Simulation summary

At the r2SCAN level, a C_S center (4-fold site) in AgAlS2 (P3m1) (1 in 18) (remark: doubtful) shows a largest atomic spin magnetic moment of 0.699 μ_B. According to HISS, a (110) slab of Hf5RuRh4 (about 9 Å thick, with Ni for the outermost Rh) has a density of states N(E) averaged over approximately EF ± 0.2 eV of 0.656 states/eV per atom. According to HSE12s, Sr2Zn3O5 (010) (Immm) (6.3 Å film) (remark: doubtful: it includes the strain energy of another functional's geometry) has a surface energy σ of 0.8 J m⁻². At the optB88-vdW level, a neutral Al-on-As antisite (next to 6 In) in In3AlAs4 (R-3m) (32-atom cell) shows a density of states N(E) averaged over approximately EF ± 0.4 eV of 0.436 states/eV per atom. According to HSE12, tetragonal YNbO4 (001) (13.6 Å film) has a VBM depth below vacuum of 8.7 eV. At the r2SCAN-L level, a neutral V_Mg center (14-fold site) in Mg3Pd4Sb (R-3m) (32-atom cell) shows a density of states N(E) averaged over approximately EF ± 0.4 eV of 0.355 states/eV per atom. At the HSE06 level, Y2RuFe3 (10-10) (P6_3/mmc) (8.7 Å film) shows a calculated energy band gap of 0.0 eV. At the r2SCAN level, Cu substituting for Ag (site 2 of 2) in Sc3PdAg3O8 (C2/m) (1 in 6) shows a calculated largest gap near EF of 0.829 eV and a calculated gap between the highest occupied and lowest unoccupied levels of 0.829 eV. According to GW (G0W0 from r2SCAN), Ba2Sc2O5 (Cm) has a calculated largest gap near EF of 4.064 eV and a calculated gap between the highest occupied and lowest unoccupied levels of 4.064 eV. According to MS-B86bl, SrGeSe3 (C2/m) has a hole eff. mass (directional harmonic avg.) of 0.802 m_e. According to HSE06, a neutral Al_Sb center (site 2 of 3) in Ga6AlAsSb6 (Imm2) (28-atom cell, from the pure elements) (remark: doubtful: it includes the strain energy of another functional's geometry) has a formation energy of 2.1 eV. According to PBEsol, the (100) surface of Ca6ZnAl (I4/mmm) (13.2 Å film) (remark: doubtful) has a density of states N(E) averaged over approximately EF ± 0.2 eV of 0.982 states/eV per atom. According to HSE06+D3(BJ), a Br_O center in AgNCO (P2_1/m) (1 in 8) has a calculated largest gap near EF of 2.561 eV, a calculated gap between the highest occupied and lowest unoccupied levels of 0.701 eV, a net spin magnetization integrated over the cell of 1 μ_B and a largest atomic spin magnetic moment of 0.270 μ_B. According to PBEsol, CdZn3O4 (100) (I-42m) (7.0 Å film) has a surface energy σ of 1.9 J m⁻². According to HSE12s, a neutral As_Sb center in K2Hg2AsSb (P3m1) (24-atom cell) has a calculated gap between the highest occupied and lowest unoccupied levels of 0.061 eV. According to r2SCAN, a neutral V_Te center (next to 3 Mo) in SnMoTe4 (P-6m2) (24-atom cell, from the pure elements) (remark: doubtful: it includes the strain energy of another functional's geometry) has a formation energy of 3.2 eV.